amorphous Zr59Hf41 oxide was studied in r²SCAN+rVV10 (remark: a learned potential made the glass), where its harmonic heat capacity (500 K) equals 0.421 J/(g K) and its harmonic heat capacity (600 K) equals 0.435 J/(g K). Within r²SCAN+rVV10, a-B2O3–Al2O3–SiO2 (34.5 mol% B2O3, 33.6 mol% Al2O3, 31.9 mol% SiO2) (remark: a learned potential made the glass) is found to have a harmonic heat capacity (100 K) of 0.277 J/(g K), a harmonic heat capacity (150 K) of 0.441 J/(g K), a harmonic heat capacity (200 K) of 0.585 J/(g K), a harmonic heat capacity (250 K) of 0.708 J/(g K), a harmonic heat capacity (300 K) of 0.811 J/(g K) and a harmonic heat capacity (400 K) of 0.969 J/(g K).